First-principles data

Formula & Case & Functional & Remark & Result \\
\hline
amorphous Ga2O3 & O atom (bonded to 3 Ga; to 4 Ga without the defect; 2.13 Å from the defect) at an O vacancy holding one H (charge +1; as H on metal; the missing O was bonded to 3 Ga; nearest metals Ga at 1.9 Å, Ga at 2.2 Å, Ga at 2.3 Å, Ga at 3.3 Å and Ga at 3.7 Å) & r2SCAN & such values missed their lab check; a learned potential made the glass & oxygen-17 quadrupolar coupling C_Q 5.74 MHz; quadrupolar asymmetry 0.22 \\
dimerized Si(100)-(2×1) with one terminal Si-F bond per dimer atom & etch step (*Si)SnF3 + HF(g) → *SiH + SnF4(g) (HF breaking the last Sn-Si back bond; once the site has reacted with 2 F2; Sn in place of the reacting Si atom), periodic slab with a lateral area of 1.18 nm² & r2SCAN+rVV10 & - & zero-point energy term ΔZPE in the reaction barrier from the adsorbed state -0.15 eV; ΔE$_{ZPE}$ of the transition state vs. separated reactants -0.08 eV; ZPE(adsorbed reactant state) − ZPE(separated reactants) 0.08 eV \\